Computed values

Calculations on Sr3Ag (space group Cmcm) with r²SCAN yield a mass per unit volume of 3.56 g cm⁻³, a ΔE vs. competing phases of 6 meV per atom, an E_coh per atom of 2.21 eV per atom and a total density of states (TDOS) at E_F of 1.03 per eV per atom.
Calculations on Hf5C4N (space group Immm) with r²SCAN yield a mass per unit volume of 12.86 g cm⁻³, a ΔE vs. competing phases of -2 meV per atom, an E_coh per atom of 8.01 eV per atom and a total density of states (TDOS) at E_F of 0.14 per eV per atom.
With r²SCAN, we obtain for Hf2Mo2C3 (space group R-3m) a mass per unit volume of 11.17 g cm⁻³, a ΔE vs. competing phases of 69 meV per atom, an E_coh per atom of 7.30 eV per atom and a total density of states (TDOS) at E_F of 0.41 per eV per atom.
With r2SCAN+rVV10, we obtain for KAlSb4 (space group Pnma) a mass per unit volume of 4.66 g cm⁻³, a ΔE vs. competing phases of -20 meV per atom and an E_coh per atom of 2.95 eV per atom.
With r²SCAN, we obtain for CsCl-type MnNi a mass per unit volume of 7.57 g cm⁻³, a ΔE vs. competing phases of -65 meV per atom, an E_coh per atom of 4.23 eV per atom and a total density of states (TDOS) at E_F of 0.51 per eV per atom.
With r²SCAN, we obtain for Ti2TaC2 (space group C2/c) a mass per unit volume of 8.02 g cm⁻³, a ΔE vs. competing phases of 71 meV per atom, an E_coh per atom of 7.32 eV per atom and a total density of states (TDOS) at E_F of 0.40 per eV per atom.
Calculations on NbRhGe (space group Pnma) with r²SCAN yield a mass per unit volume of 9.66 g cm⁻³, a ΔE vs. competing phases of -109 meV per atom, an E_coh per atom of 5.92 eV per atom and a total density of states (TDOS) at E_F of 0.20 per eV per atom.
With r²SCAN, we obtain for BiZn2VO6 (space group P-1) a mass per unit volume of 6.21 g cm⁻³, a ΔE vs. competing phases of 4 meV per atom and an E_coh per atom of 4.59 eV per atom.
Calculations on B2 ScAl (space group Pm-3m) with r2SCAN+rVV10 yield a mass per unit volume of 3.14 g cm⁻³, a ΔE vs. competing phases of -22 meV per atom, an E_coh per atom of 4.46 eV per atom and a total density of states (TDOS) at E_F of 0.36 per eV per atom.
With r²SCAN, we obtain for wurtzite cadmium selenide a mass per unit volume of 5.51 g cm⁻³, a ΔE vs. competing phases of -416 meV per atom and an E_coh per atom of 2.56 eV per atom. Measurements on it find a density of 5.66 g/cm³ (cadmoselite, wurtzite type, X-ray density) and a cohesive energy of 2.46 eV per atom (Born-Haber cycle).
With r²SCAN, we obtain for Mg2Pb (space group P-62m) a mass per unit volume of 5.77 g cm⁻³, a ΔE vs. competing phases of 71 meV per atom, an E_coh per atom of 2.18 eV per atom and a total density of states (TDOS) at E_F of 0.27 per eV per atom. Experimentally, Mg2Pb (antifluorite, Fm-3m) has a density of 5.1 g/cm³.
Calculations on ScTa4C4 (space group I4/m) with r²SCAN yield a mass per unit volume of 12.03 g cm⁻³, a ΔE vs. competing phases of 1 meV per atom, an E_coh per atom of 8.12 eV per atom and a total density of states (TDOS) at E_F of 0.18 per eV per atom.
With r²SCAN, we obtain for Cu8Si (space group I4/mmm) a mass per unit volume of 8.60 g cm⁻³, a ΔE vs. competing phases of 16 meV per atom, an E_coh per atom of 4.01 eV per atom and a total density of states (TDOS) at E_F of 0.28 per eV per atom.
Calculations on NaSnS2 (space group R-3m) with r2SCAN+rVV10 yield a mass per unit volume of 3.95 g cm⁻³, a ΔE vs. competing phases of 88 meV per atom, an E_coh per atom of 3.52 eV per atom and a total density of states (TDOS) at E_F of 0.55 per eV per atom.
Calculations on Zn3In2S6 (space group P3m1) with r2SCAN+rVV10 yield a mass per unit volume of 4.38 g cm⁻³, a ΔE vs. competing phases of 78 meV per atom and an E_coh per atom of 3.43 eV per atom. Measurements on Zn3In2S6 (hexagonal) find a density of 4.23 g/cm³.
With r²SCAN, we obtain for Sc3Si5 (space group P-62m) a mass per unit volume of 3.42 g cm⁻³, a ΔE vs. competing phases of 26 meV per atom, an E_coh per atom of 5.05 eV per atom and a total density of states (TDOS) at E_F of 0.40 per eV per atom.